DFT results

Task: estimate the DFT (PBEsol) result for SrCaAuAg in #38.
Answer: bulk modulus 41 GPa